| Compound | Symmetry | Case | Method | Remark | Result |
|---|---|---|---|---|---|
| strontium chlorapatite (Sr<sub>5</sub>(PO<sub>4</sub>)<sub>3</sub>Cl) | - | - | r2SCAN | - | rms displacement of Sr along c at 298 K 0.078 angstrom; u<sub>rms</sub>,⊥c(Sr, 298 K) 0.092 angstrom; rms displacement of P along c at 298 K 0.073 angstrom; u<sub>rms</sub>,⊥c(P, 298 K) 0.074 angstrom; rms displacement of O along c at 298 K 0.104 angstrom; u<sub>rms</sub>,⊥c(O, 298 K) 0.110 angstrom |
| γ′-trinickel aluminide | - | Al 2p photoelectron line, reference: aluminium, in space group 225 | r2SCAN | - | binding energy relative to the Fermi level 71.94 eV; core-level ΔE<sub>b</sub> -0.76 eV; core-level shift excluding final-state screening -1.22 eV; final-state contribution to the core-level shift 0.46 eV |
| orthorhombic SnCa<sub>2</sub>S<sub>3</sub> | Immm | - | r2SCAN | has imaginary modes; without LO-TO splitting | highest optical phonon frequency at Γ 239 cm^-1 |
| La2SnO2S3 | Pnma | - | r2SCAN | - | electronic contribution to the dielectric constant 5.73; lattice contribution to the static dielectric constant 11.9; optical index n 2.39; linear birefringence 0.134; normal-incidence reflectance below the band gap 0.169; electronic part of the polarisability (α<sub>el</sub>) 24.3 Å³ per formula unit |
| monoclinic FeCa<sub>5</sub>O<sub>6</sub> | C2/m | - | r2SCAN+U | - | root-mean-square displacement of Ca along one axis at 0 K 0.044 angstrom; root-mean-square displacement of Fe along one axis at 0 K 0.047 angstrom; root-mean-square displacement of O along one axis at 0 K 0.058 angstrom |
| triclinic CuK<sub>6</sub>Si<sub>2</sub>O<sub>8</sub> | P-1 | - | r2SCAN and HSE06 | - | electronic contribution to the dielectric constant 2.46; lattice contribution to the static dielectric constant 4.13; optical index n 1.57; linear birefringence 0.099; normal-incidence reflectance below the band gap 0.049; electronic part of the polarisability (α<sub>el</sub>) 22.5 Å³ per formula unit |
| sodalite-type tetracalcium trialuminate | - | - | r2SCAN | - | effective e<sub>33</sub> along the optimum direction 0.39 C/m²; effective d<sub>33</sub> along the optimum direction 4.9 pC/N; largest piezoelectric shear constant d 8.5 pC/N; abs(d<sub>h</sub>) 0.0 pC/N; piezoelectric voltage constant g<sub>33</sub> maximized over crystal orientation 83.0 mV m/N; maximum thickness-mode electromechanical coupling coefficient k_t² 1.7 % |
| pyrite-type magnesium ditelluride | - | - | HSE06 | - | electronic contribution to the dielectric constant 8.44; optical index n 2.91; linear birefringence 0.000; normal-incidence reflectance below the band gap 0.238; electronic part of the polarisability (α<sub>el</sub>) 14.9 Å³ per formula unit |